Computed values

Pb₂CdS₂Se [P1], (010) surface, thickness t = 4.2 Å by r2SCAN -> VBM depth below vacuum 5.29 eV